{"compound": "Pt4Pd3", "space_group": "Immm", "system": "(100) face, 6.9 Å thin film", "method": "DFT-LDA", "average DOS within approximately ±0.2 eV of the Fermi level [states/eV per atom]": 1.923}
{"compound": "body-centered tetragonal Ga", "system": "(110) face, 9.9 Å thin film", "method": "hybrid DFT (HSE06)", "average DOS within approximately ±0.2 eV of the Fermi level [states/eV per atom]": 0.477}
{"compound": "Sc2Mo2C3", "space_group": "C2/m", "method": "TASK", "average DOS within approximately ±0.2 eV of the Fermi level [states/eV per atom]": 0.326}
{"compound": "Mn2RuSn", "space_group": "F-43m", "system": "(110) surface, 8.6 Å film", "method": "DFT-LDA", "remark": "doubtful", "average DOS within approximately ±0.2 eV of the Fermi level [states/eV per atom]": 0.914, "spin polarization P close to the Fermi level [%]": 4.01, "maximum local spin moment [μB]": 3.114}
{"compound": "Fe2Pt3", "space_group": "Fdd2", "system": "(010) face, 6.5 Å thin film", "method": "hybrid DFT (HSE06)", "average DOS within approximately ±0.2 eV of the Fermi level [states/eV per atom]": 0.454, "spin polarization P close to the Fermi level [%]": -32.59, "maximum local spin moment [μB]": 3.568}
{"compound": "Ca2RuSi2", "space_group": "C2/m", "system": "(010) surface, 4.3 Å film", "method": "DFT (r2SCAN)", "average DOS within approximately ±0.2 eV of the Fermi level [states/eV per atom]": 0.661}
{"compound": "Co2Pt4Ni3", "space_group": "C2/m", "system": "(100) surface, 12.2 Å film", "method": "DFT (r2SCAN)", "average DOS within approximately ±0.2 eV of the Fermi level [states/eV per atom]": 0.743, "spin polarization P close to the Fermi level [%]": -58.63, "maximum local spin moment [μB]": 2.266}
{"compound": "Sc2Ni6Si", "system": "(100) film, film thickness ~8 Å, plane indexed on the ordered lattice, Pt replacing the outermost Ni atoms", "method": "DFT (r2SCAN)", "average DOS within approximately ±0.2 eV of the Fermi level [states/eV per atom]": 0.596}